Simulation summary

an oxygen vacancy in a TaN(001)/m-HfO2(001)/TaN(001) electrode stack (4.6 angstrom from the electrode's outer atomic plane at interface no. 2, inside monoclinic HfO2, bonding partners 3 Hf, 7.5×10¹³ per square centimetre) was studied in LAK (remark: one site in one model; not checked against measurements), where its formation energy with E_F at the electrode Fermi level, relative to O2 molecules equals 7.01 eV, its oxygen scavenging energy of this site, with the O ending as an interstitial in the electrode interior (negative = favorable) equals 4.88 eV, its scavenging energy for moving this site's O into an existing N vacancy in the electrode (negative = favourable) equals 4.83 eV and its E(O moved to nearer interface) − E(O at this site) equals 1.19 eV.